First-principles data

Within optB86b-vdW on r2SCAN geometries, Mn on Al's site in PtAl2 [Fm-3m] (remark: not checked against measurements) is found to have a defect formation energy of dissolved Mn, chemical potentials fixed by bulk Mn and bulk Al of 1.46 eV. A Re_Zr center in zirconium diboride [P6/mmm] (Δμi ≤ 0 and vacancy E_f ≥ 0 as the only bounds on the rich limits, no limits from other compounds) was studied in RPBE on r2SCAN geometries (remark: not checked against measurements; may not be converged with the cell's size), where its Re impurity formation energy in the Zr-rich limit, referenced to bulk Re equals 3.82 eV and its Re impurity formation energy in the B-rich limit, referenced to bulk Re equals 0.83 eV. A Ca_Nb center in niobium trialuminide [I4/mmm] (Δμi ≤ 0 and vacancy E_f ≥ 0 as the only bounds on the rich limits, no limits from other compounds) was studied in PBEsol on r2SCAN geometries (remark: not checked against measurements), where its Ca impurity formation energy in the Nb-rich limit, referenced to bulk Ca equals 2.31 eV and its Ca impurity formation energy in the Al-rich limit, referenced to bulk Ca equals 0.61 eV. Within PBEsol on r2SCAN geometries, an extra In atom in densified amorphous SiO2 (charge state q = +1, electron chemical potential at midgap, average over the cells' most stable sites) (remark: not checked against measurements; the glass is a bond-switching model) is found to have a solution energy referenced to bulk In of 0.65 eV and a solution energy with a gas-phase In atom as reference of -2.08 eV. Within optB86b-vdW on r2SCAN geometries, W on Al's site in AuAl2 [Fm-3m] (rich limits set by the pure elements or spontaneous vacancies, ignoring other compounds) (remark: not checked against measurements) is found to have a W impurity formation energy in the Au-rich limit, referenced to bulk W of 2.66 eV and a W impurity formation energy in the Al-rich limit, referenced to bulk W of 3.32 eV. Within PBEsol on r2SCAN geometries, a Nb_Hf center in hafnium carbide [Fm-3m] (Δμi ≤ 0 and vacancy E_f ≥ 0 as the only bounds on the rich limits, no limits from other compounds) (remark: not checked against measurements) is found to have a Nb impurity formation energy in the Hf-rich limit, referenced to bulk Nb of -0.26 eV and a Nb impurity formation energy in the C-rich limit, referenced to bulk Nb of -1.48 eV. Within optB86b-vdW on r2SCAN geometries, a Ni_N center in Ta4N3 [I4/mmm] (vacancy-ordered rock-salt structure, lowest-energy inequivalent site) (remark: not checked against measurements) is found to have a Ni impurity formation energy, referenced to bulk Ni and N2 of 4.79 eV. Within RPBE on r2SCAN geometries, an Os_Si center in dinickel silicide [Pnma] (remark: not checked against measurements) is found to have a defect formation energy of dissolved Os, chemical potentials fixed by bulk Os and bulk Si of 3.31 eV. Within RPBE on r2SCAN geometries, vanadium incorporated on the iridium sublattice in iridium oxide [P42/mnm] (Δμi ≤ 0 and vacancy E_f ≥ 0 as the only bounds on the rich limits, no limits from other compounds) (remark: not checked against measurements) is found to have a V impurity formation energy in the Ir-rich limit, referenced to bulk V of -4.61 eV and a V impurity formation energy in the O-rich limit, referenced to bulk V of -6.44 eV. C at a vacancy trap on the Ta sublattice of tantalum disilicide [P6222] (C coordinated by 4 Si, vacancy formation energy included, referenced to diamond and elemental Ta) was studied in RPBE on rescaled r2SCAN geometries (remark: not checked against measurements), where its energy of solution ΔE_sol (ZPE not included) equals 5.34 eV. Within optB86b-vdW on r2SCAN geometries, a Na_Ti center in Ti2AlC [P63/mmc] (remark: not checked against measurements; a structure wasn't relaxed in its final electronic state) is found to have a defect formation energy of dissolved Na, chemical potentials fixed by bulk Na and bulk Ti of 4.44 eV. Within PBEsol on r2SCAN geometries, an added Ru atom in a-GeO2 (charge state 0, averaged over the lowest-energy site in each cell) (remark: not checked against measurements; a learned potential made the glass) is found to have a solution energy referenced to bulk Ru of 2.97 eV and a solution energy with a gas-phase Ru atom as reference of -4.80 eV. Vanadium incorporated on the tungsten sublattice in tungsten carbide [P-6m2] was studied in optB86b-vdW on r2SCAN geometries (remark: not checked against measurements), where its defect formation energy of dissolved V, chemical potentials fixed by bulk V and bulk W equals 0.09 eV. Within r2SCAN+rVV10 on r2SCAN geometries, an added Zn atom in a-Y2O3 (charge state 0, averaged over the lowest-energy site in each cell) (remark: not checked against measurements; a learned potential made the glass; the glass settled further in some cells) is found to have a solution energy referenced to bulk Zn of 0.56 eV and a solution energy with a gas-phase Zn atom as reference of -1.13 eV. an extra Ir atom in amorphous GeO2 (charge 0, mean over cells' lowest sites) was studied in DD-PBE0 on r2SCAN geometries (remark: not checked against measurements; a learned potential made the glass), where its solution energy with a gas-phase Ir atom as reference equals -2.85 eV. Within r2SCAN, an added Mo atom in a-Al3O3N (charge state q = +4, electron chemical potential at midgap, average over the cells' most stable sites) (remark: not checked against measurements; a learned potential made the glass; the glass settled further in some cells) is found to have a solution energy referenced to bulk Mo of 5.22 eV and a solution energy with a gas-phase Mo atom as reference of -0.40 eV. A Mo_Sc center in ScAl [Pm-3m] was studied in RPBE on r2SCAN geometries (remark: not checked against measurements), where its defect formation energy of dissolved Mo, chemical potentials fixed by bulk Mo and bulk Sc equals 1.61 eV. Within r2SCAN, a Sn_Ru center in Ru2Al3 [I4/mmm] (Δμi ≤ 0 and vacancy E_f ≥ 0 as the only bounds on the rich limits, no limits from other compounds) (remark: not checked against measurements) is found to have a Sn impurity formation energy in the Ru-rich limit, referenced to bulk Sn of 2.77 eV and a Sn impurity formation energy in the Al-rich limit, referenced to bulk Sn of 0.86 eV. Within RPBE on rescaled r2SCAN geometries, I trapped at a vacancy of Si in TiSi2 [Cmcm] (the lowest of the inequivalent Si sites, I next to 4 Ti and 8 Si, including the vacancy's formation, I taken from HI with release of H2, removed Si referred to the pure element) (remark: not checked against measurements) is found to have an energy of solution ΔE_sol (ZPE not included) of 4.36 eV and an impurity solution energy after r2SCAN zero-point correction of 4.38 eV. Within RPBE on rescaled r2SCAN geometries, a Cl_i center in molybdenum disilicide [I4/mmm] (energetically most favorable site, gaseous Cl2 as the Cl reservoir) (remark: not checked against measurements) is found to have an energy of solution ΔE_sol (ZPE not included) of 8.00 eV and an impurity solution energy after r2SCAN zero-point correction of 8.05 eV. Within optB86b-vdW on r2SCAN geometries, a K_Mo center in molybdenum mononitride [Pnma] (Δμi ≤ 0 and vacancy E_f ≥ 0 as the only bounds on the rich limits, no limits from other compounds) (remark: not checked against measurements; the perfect host can distort, which makes this less sure) is found to have a K impurity formation energy in the Mo-rich limit, referenced to bulk K of 4.02 eV and a K impurity formation energy in the N-rich limit, referenced to bulk K of 2.94 eV. Within r2SCAN, vanadium incorporated on the silicon sublattice in cobalt disilicide [Fm-3m] (Δμi ≤ 0 and vacancy E_f ≥ 0 as the only bounds on the rich limits, no limits from other compounds) (remark: not checked against measurements) is found to have a V impurity formation energy in the Co-rich limit, referenced to bulk V of -0.55 eV and a V impurity formation energy in the Si-rich limit, referenced to bulk V of 0.07 eV. an added Rh atom in a-Nb2O5 (charge state 0, averaged over the lowest-energy site in each cell) was studied in PBEsol on r2SCAN geometries (remark: not checked against measurements; a learned potential made the glass; an electronic state is unsure; the glass settled further in some cells), where its solution energy referenced to bulk Rh equals 2.21 eV and its solution energy with a gas-phase Rh atom as reference equals -4.46 eV. Within optB86b-vdW on r2SCAN geometries, a Sn_Os center in OsAl [Pm-3m] (remark: not checked against measurements) is found to have a defect formation energy of dissolved Sn, chemical potentials fixed by bulk Sn and bulk Os of 1.35 eV. Within r2SCAN, an In_C center in ditungsten carbide [P-31m] (lowest-energy inequivalent site) (remark: not checked against measurements) is found to have an In impurity formation energy, referenced to bulk In and diamond of 7.39 eV. Cl trapped at a vacancy in Ti [P63/mmc] (Cl next to 5 Ti, including the vacancy's formation, Cl taken from HCl with release of H2) was studied in r2SCAN (remark: not checked against measurements), where its energy of solution ΔE_sol (ZPE not included) equals 1.50 eV and its solution energy E_sol including zero-point energy equals 1.50 eV. A Pd_N center in dimolybdenum nitride [I41/amd] was studied in r2SCAN (remark: not checked against measurements; the host's order may not be its lowest; the perfect host can distort, which makes this less sure; the ideal crystal is unstable in this method), where its Pd impurity formation energy, referenced to bulk Pd and N2 equals 5.94 eV. Within optB86b-vdW on r2SCAN geometries, an Os_Hf center in hafnium [P63/mmc] (remark: not checked against measurements) is found to have a solution energy of Os relative to bulk Os of 0.25 eV. Within optB86b-vdW on r2SCAN geometries, a Ge_Si center in palladium silicide [P-62m] (lowest of the nonequivalent sites, elemental-reference or zero-vacancy-energy bounds for the rich limits, equilibrium with other compounds disregarded) (remark: not checked against measurements) is found to have a Ge impurity formation energy in the Pd-rich limit, referenced to bulk Ge of -1.67 eV and a Ge impurity formation energy in the Si-rich limit, referenced to bulk Ge of 0.35 eV. A Mg_Al center in TiAlN2 [I41/amd] (ordered alloy) was studied in optB86b-vdW on r2SCAN geometries (remark: not checked against measurements), where its defect formation energy of dissolved Mg, chemical potentials fixed by bulk Mg and bulk Al equals -0.14 eV. Within HSE06 on r2SCAN geometries, an extra Ti atom in amorphous Al3O3N (charge +4, Fermi level at mid-gap, mean over cells' lowest sites) (remark: not checked against measurements; a learned potential made the glass) is found to have a solution energy with a gas-phase Ti atom as reference of -4.95 eV. A Na_Re center in rhenium [P63/mmc] was studied in r2SCAN (remark: not checked against measurements), where its solution energy of Na relative to bulk Na equals 4.04 eV.